Computed values

HSE06 predicts that Ru substituting for Sc in wolframite-type ScNbO4 (P2/c) (1 in 4) has an a-axis length of 4.766 angstrom, a lattice constant b of 5.670 angstrom, a c-axis lattice parameter of 5.080 angstrom, an average distance from the dopant site to its 6 nearest neighbors of 2.053 angstrom and a ΔV_atom/V_atom of -1.001 %. TASK predicts that a 2D slab of Sb2SSeI2 (Pm) (3 layers) has a m_h* (harmonic average over directions) of 1.198 m_0. HSE06 gives the (100) surface of PtAgCu2 (I4/mmm) (4.0 Å film) (remark: doubtful: it includes the strain energy of another functional's geometry) an E_surf of 1.27 J/m2. r2SCANh gives Fr5RbH2Cl4 (Cm) (middle pair) a computed widest gap in the density of states around E_F of 3.700 eV and a computed HOMO-LUMO energy gap ΔE_HL of 3.700 eV.